transition-state theory on HSE06-D3(BJ)//r2SCAN+rVV10 run on otherwise uncovered (11-20) surface of GaN, reaction H2(g) + C2H5* → H* + C2H6(g) (exchange with a surface group; the molecule's H atom bonds to the surface group's C atom, and the rest of the molecule stays on the surface) at a surface Ga atom, a neighbouring N bears H, 1.14 nm² cell (remark: not checked against measurements) finished: log10(rate/s⁻¹) per free site from the gas at 1 Torr, 700 °C = -1.5, log10(rate/s⁻¹) per free site from the gas at 1 Torr, 900 °C = -0.7, log10(rate/s⁻¹) per free site from the gas at 1 Torr, 1100 °C = -0.1
G0W0@ωB97X-D3(BJ)//ωB97X-D3(BJ) run on gaseous GeCl(NMe2), name: chloro(dimethylamido)germanium (remark: not checked against measurements) finished: vertical ionization energy from occupied level 11 (counted from the HOMO, degenerate levels as one) = 20.9 eV, vertical ionization energy from occupied level 12 (counted from the HOMO, degenerate levels as one) = 23.3 eV, vertical ionization energy from occupied level 13 (counted from the HOMO, degenerate levels as one) = 24.2 eV, vertical ionization energy from occupied level 14 (counted from the HOMO, degenerate levels as one) = 28.0 eV
PBEsol run on a-Si3N4 surface (4.3 NH2 nm⁻², 4.3 NH nm⁻²), band of the twist of NH2 bonded to Hf and Si (one mode per cell) at the reacting site after the step N-H* + HfCl4 → N-HfCl3* + HCl, 1.2 nm² cell (remark: not checked against measurements; one small patch, and a learned potential made the glass; the product may have lower forms) finished: IR intensity per cell with the field normal to the surface = 1.6 km/mol
rev-vdW-DF2 run on gaseous Ga(C9H15N2)2(Me) (C9H15N2 has SMILES CC(C)(C)NCc1ccc[n-]1), from the crystal with space group P21/c, 8 formula units per primitive cell, hypothetical packing copied from the Al analogue finished: molecular dipole moment = 4.86 D, average Ga–N bond length = 1.975 angstrom, average Ga–C bond length = 1.960 angstrom
r2SCAN+rVV10 run on MFM capacitor of tetragonal (P4mm) PbZr0.5Ti0.5O3 (001) with its Rh-terminated RhAl(001) top and bottom electrodes shorted, 16 cation planes thick, ending in (Zr,Ti)O2 below and PbO above, ordered alloy, CsCl-type RhAl strained to fit the film, abrupt single-domain model, polarized toward the top interface (remark: not checked against measurements; the electrode is strained by up to 5.2%) finished: out-of-plane electric field E_z inside the film (negative if antiparallel to P) = -1.5 MV/cm
r2SCAN run on columbium carbide (NbC) (No. 225), niobium-site indium (remark: not checked against measurements) finished: defect formation energy of dissolved In, chemical potentials fixed by bulk In and bulk Nb = 4.91 eV
r2SCAN+rVV10 run on wurtzite-phase Zn0.67Mg0.33O (0001) layer between two grounded Si-terminated NiSi2 (111) contacts, 8 cation planes thick, ordered alloy with zigzag chains of the rarer cation, fluorite-type NiSi2 strained to fit the film, abrupt single-domain model (remark: not checked against measurements; carriers spilled into the film in r2SCAN+rVV10, so barriers and fields reflect a pinned band edge, not the interface) finished: out-of-plane electric field E_z inside the film (negative if antiparallel to P) = 0.0 MV/cm
HSE06 run on monoclinic zirconium(IV) oxide (No. 14), nitrogen-gallium pair (N_O–Ga_Zr), charge +3, spin 1/2, on the O site with 3 Zr at a mean 2.09 Å, about C1 symmetry, nucleus: Zr with 7 O at 2.07 to 2.31 Å, 3.26 Å from the atom with the most spin finished: e²qQ/h (⁹¹Zr) = -45.8 MHz, EFG asymmetry parameter η = 0.13, atomic spin population (Voronoi partitioning) = 0.012 electrons, PAW-sphere s spin population of the atom = 0.003 electrons, integrated p spin density inside the atomic PAW sphere = 0.002 electrons, d-projected spin magnetization within the atom's PAW sphere = 0.006 electrons
r2SCAN+rVV10 run on ZrO2, tetragonal, S.G. P42/nmc, cation sites 6.25% Zn and 6.25% W, stress-free, one quasi-random Zr28Zn2W2O64 cell finished: Q_Bader(Zn), mean = 1.40 e, Q_Bader(Zr), mean = 2.69 e, Q_Bader(W), mean = 3.14 e, Q_Bader(O), mean = -1.32 e
HISS run on S_N near the SiO2/GaN polar-face interfaces, 3.9 Å into the GaN from interface 1, the Ga face, (0001), of GaN against SiO2 (remark: one site in one model; shallow levels aren't counted) finished: energetically favoured charge state with E_F at the top of the GaN valence band = 1 e, stable defect charge state at E_F = E_C of GaN = -1 e
DD-PBE0 on HSE06 geometries run on monoclinic hafnium(IV) oxide, zirconium-sulfur pair (Zr_Hf–S_O), charge +1, spin 1/2, on the O site with 3 Hf at a mean 2.08 Å, about C1 symmetry, nucleus: Zr with 6 O at 2.04 to 2.23 Å and 1 S at 2.89 Å, part of the defect, 2.89 Å from the atom with the most spin (remark: this charge is never the stable one; the isotropic part lacks core polarization) finished: axial hyperfine parameter b of ⁹¹Zr (defined by A∥ = a + 2b) = -2.98 MHz
harmonic transition-state theory on RPBE//rev-vdW-DF2 run on HCHO* → HCO* + H* on Rh(111) precovered with 11.9 F/nm², 1.01 nm² cell (remark: the barrier may be too high, as the path starts above the reactants' lowest state; only an estimate, as no saddle converged) finished: log10(k_1/s⁻¹), forward step, T = 200 °C = -2.7, log10(k_1/s⁻¹), forward step, T = 300 °C = 0.1, log10(k_1/s⁻¹), forward step, T = 400 °C = 2.1